First-principles data

## Mo2Pd6Ag (P-6m2)
r²SCAN results
volume: 15.4 A^3/atom

## Cu2AuGe (Pnma)
r²SCAN results
volume-normalized absorption cross section of a small nanosphere in water (400–700 nm): 16 μm²/μm³
volume-normalized absorption cross section of a small nanosphere in water (700–1350 nm): 3.5 μm²/μm³

## Ni2PtCu2Zn2 (C2/m)
r²SCAN results
D(EF): 0.57 per eV per atom

## Y2H4S (R-3m)
r²SCAN results
bulk modulus B: 91 GPa

## Nb6WPt (I4/mmm)
r²SCAN results
CIELAB lightness L*: 84
a* coordinate in CIELAB color space: 1
CIELAB yellow-blue coordinate b*: 4
colour coordinate C* (CIELAB): 5

## NaPdPSe4 (I4/mcm)
r2SCAN + SOC results
r²SCAN energy gap with spin-orbit interaction: 0.98 eV

## Hf3In3Al2 (P-62m)
r²SCAN results
unscreened plasma energy of the conduction electrons: 3.33 eV
smallest principal value of unscreened ħω_p: 2.08 eV
lowest plasmon energy: 14.74 eV
total solar absorptance of an opaque surface: 44 %
luminous transmittance T_lum for a 10 nm thin film: 20 %
hyperbolic spectral bandwidth Δ(ħω): 0.00 eV

## SrNi5P3 (Cmcm)
r²SCAN results
bulk modulus B: 155 GPa